DFT results

rev-vdW-DF2 gives SiH3Cl adsorbed on Si-terminated CoSi2(111) precovered with 2.7 Me-amd per nm² (1.49 nm² cell, Me-amd: N,N'-dimethylacetamidinate) (remark: this method missed its lab check on clean surfaces; the layer has a lower arrangement that the search missed; the clean surface's cell may differ in width) a ΔE_ads relative to the clean surface (positive = weaker adsorption) of -0.26 eV. r2SCAN+rVV10 gives the reaction O-H* + Si2Cl6 → O-Si(SiCl3)Cl2* + HCl (first ligand exchange; SiCl3 = trichlorosilyl) on hydroxylated monoclinic ZrO2(-111), with 2.3 terminal OH, 2.3 bridging OH and 2.3 H2O per nm² (1.33 nm² cell) (remark: this method missed its lab check on barriers; a higher saddle may lie on the way; other bonds change too; the saddle covers only a later part of the step; the saddle covers only part of the step) a reverse barrier height measured from the adsorbed product state of 0.04 eV. BEEF-vdW on rev-vdW-DF2 geometries gives an ordered monolayer of the alcohol C12H26O (R-OH → RO* + H*, R = dodecyl, H* on a surface anion) on bare Ga₂O₃(010) in its β phase (molecules packed at 4.37 per nm², 3 to a cell) (remark: this kind of calculation missed its lab check; such changes were mostly too negative) a work function shift ΔΦ on coating (vacuum-level step, excluding band bending) of -1.75 eV. HSE06 on r2SCAN+rVV10 geometries predicts that tetragonal (P42/nmc) Hf0.25Zr0.75O2 with Ba on 6.25% of the cation sites and compensating vacancies on 3.12% of the O sites (stress-free, one quasi-random Zr23Hf7Ba2O62 cell) (remark: the same calculation in r2SCAN+rVV10 missed its lab check; the tetragonal cell is distorted, and is tetragonal only on average) has an energy relative to the polar o-phase (Pca2_1) of -1.3 meV per formula unit. r²SCAN predicts that Ru2Al3 in I4/mmm (Os2Al3-type structure, in shear on (010) along [100], other stresses relaxed) has a strain along the plane normal under 21% shear of 2.3 %. HSE06 gives Ca at the Hf position neighboring Ti at the Hf position (Ca_Hf–Ti_Hf) in monoclinic HfO₂ in P2₁/c (charge -1, spin 1/2, about C1 symmetry, nucleus: Ca with 7 O at 2.19 to 2.53 Å, part of the defect, 4.51 Å from the atom with the most spin) (remark: this charge is never the stable one; the isotropic part lacks core polarization) an A_iso(⁴³Ca) of -3.68 MHz and an anisotropic ⁴³Ca hyperfine constant b (A∥ = a + 2b) of -0.88 MHz. optB86b-vdW on r2SCAN geometries predicts that vacancy-mediated migration of Hf in molybdenum phosphide (MoP) in P6̄m2 (at a Mo lattice site with a paired Mo vacancy, rich limits bounded by the pure elements or by spontaneously forming vacancies, no competing compounds included) (remark: the same calculation in r2SCAN missed its lab check; a structure wasn't relaxed in its final electronic state; a saddle isn't fully relaxed; diffusion in real samples may be far faster) has a Mo-rich activation energy for diffusion via equilibrium vacancies of 6.19 eV and a P-rich activation energy for diffusion via equilibrium vacancies of 4.82 eV. rev-vdW-DF2 predicts that the reaction MoCl₅* + SiI₃* → MoCl₄* + SiClI₃* on hexagonal MoSi₂(101̄1) with Si termination (remark: this method puts whole depositions too far uphill; the surface itself rearranges; an adsorbate has partly split) has a reaction energy with each species adsorbed separately of 0.87 eV. HSE06+D3(BJ)//r2SCAN+rVV10 predicts that a 4-atom Sn cluster on Si(111), with one CH3 on each top Si atom (lowest form found, unreacted with the surface) (remark: the same calculation in r2SCAN+rVV10 missed its lab check) has a binding energy per atom relative to isolated adatoms (positive = bound) of 1.95 eV, a mean adsorption energy per atom relative to free atoms (positive = exothermic) of 2.44 eV and a fragmentation energy into adsorbed clusters of 2 and 2 atoms of 3.85 eV. r2SCAN molecular dynamics gives one impact of a neutral 50 eV Ar atom on uncovered Mo(110) substrate (at normal incidence, aiming point 0.1 Å from the center of the largest gap between surface atoms, line of incidence 1.56 and 1.72 Å from two surface Mo atoms, substrate at 0 K, depths relative to the highest substrate atom, positive into the substrate) (remark: one trajectory, not a mean) a kinetic energy of the projectile at t = 0.8 fs of 50.03 eV, a kinetic energy of the projectile at t = 5 fs of 49.98 eV, a kinetic energy of the projectile at t = 9.2 fs of 49.60 eV, a kinetic energy of the projectile at t = 13.4 fs of 48.40 eV, a kinetic energy of the projectile at t = 17.7 fs of 44.45 eV and a kinetic energy of the projectile at t = 22.4 fs of 33.79 eV. r²SCAN predicts that an O atom (bonded to 1 Ga and 2 Zn; to 2 Ga and 2 Zn without the defect; 2.01 Å from the defect) at an O vacancy (charge +2; the missing O was bonded to 3 Zn; nearest metals Zn at 2.1 Å, Zn at 2.7 Å, Zn at 2.7 Å, Ga at 3.2 Å and Zn at 3.3 Å) in amorphous Ga-Zn oxide (Ga:Zn = 1:2) (remark: not checked against measurements; a learned potential made the glass; includes a lasting rearrangement of the glass; without the cell's charged background, about 0.2 eV higher per unit of positive charge; with the core hole its sign may differ) has an initial-state oxygen 1s core-electron binding energy minus its mean value in the film without defects of 0.12 eV and a defect-induced initial-state shift in the O 1s binding energy of the same atom of 0.17 eV. RPBE on r2SCAN geometries gives one impact of a neutral 15 eV Ar atom on bare amorphous Al2O3 (incident along the normal, aimed at a point 0.1 Å from the highest atom, which is O, on a line that passes 0.10 Å from O at the top and 1.49 Å from Al 0.5 Å below the top, slab at 0 K, at the moment of the greatest force on the projectile) (remark: not checked against measurements; one trajectory, not a mean; a learned potential made the glass) a potential energy U, with U = 0 for the slab at rest and the projectile infinitely far away of 5.79 eV. RPBE on rescaled r2SCAN geometries predicts that the V_C–O complex in tungsten carbide (W₂C) in P3̄1m (energetically most favorable C site) (remark: not checked against measurements; includes the vacancy's move to another kind of site) has a log₁₀(N_vac/N_host) for a trapped O fraction of 0.5 at T = 100 °C of -10.3, a log₁₀(N_vac/N_host) for a trapped O fraction of 0.5 at T = 400 °C of -5.9 and a log₁₀(N_vac/N_host) for a trapped O fraction of 0.5 at T = 800 °C of -3.9. ωB97X-D3(BJ) predicts that the reactant complex of the gas-phase reaction Mo((CH3)3CN)2(N(CH3)2)2 + SiH3OH → Mo((CH3)3CNH)((CH3)3CN)(N(CH3)2)2(OSiH3) (singlet; second reactant: a molecular model of a lone silanol, in its smallest model; surface modeled: silica) has an entropy difference ΔS vs. free reactants (298 K, 1 bar) of -173.4 J/(mol K) and a q_Hirshfeld (first reactant fragment) of 0.12 e. transition-state theory on r2SCAN+rVV10 predicts that the reaction Si-H + HBr → Si-Br + H2 of one molecule with one Si-H bond in hydrogenated amorphous silicon, with 10% H (modelled as H12Si108) (at one 1.5 Å bond picked as typical, with the attacked Si bonded to H at 1.50, Si at 2.33, Si at 2.35 and Si at 2.48 Å, and the leaving H to 1 Si) (remark: not checked against measurements; a learned potential made the glass; no tunnelling or back reaction) has a log₁₀(k0/s⁻¹) at 25 °C, with the zero-point term absorbed into the prefactor k0 of 12.8, a decadic logarithm of the rate coefficient in s⁻¹ for a molecule in the site neighbouring the bond at 400 °C of 12.5, a log₁₀(k0/s⁻¹) at 400 °C, with the zero-point term absorbed into the prefactor k0 of 12.9, a decadic logarithm of the rate coefficient in s⁻¹ for a molecule in the site neighbouring the bond at 900 °C of 12.7 and a log₁₀(k0/s⁻¹) at 900 °C, with the zero-point term absorbed into the prefactor k0 of 13.0. HISS gives a near-interface V_O–F defect in the o-Hf₀.₅Zr₀.₅O₂(100)/a-Al₂O₃ stack (0.7 Å into the a-Al₂O₃ from interface 1) (remark: one site in one model; a lower structure may be missing; not checked against measurements) a ΔEr of passivation by F₂ gas (ΔEr < 0 exothermic), EF = midgap of orthorhombic Hf₀.₅Zr₀.₅O₂ of -4.52 eV and a passivation reaction energy (negative if exothermic) from HF, releasing 1/2 H2 (Fermi level at mid-gap of orthorhombic Hf0.5Zr0.5O2) of -1.48 eV.